First-principles data

* KNa4Cl5 in Immm: r2SCAN volume 24.0 Å³/atom
* CuH4WNTe4 in I-4: rev-vdW-DF2 volume 20.6 Å³/atom
* Fe7Ni in I4/mmm: LDA volume 10.4 Å³/atom
* SrBrCl in Cmmm: PET-MAD-S 1.6 (machine-learned potential) volume 36.3 Å³/atom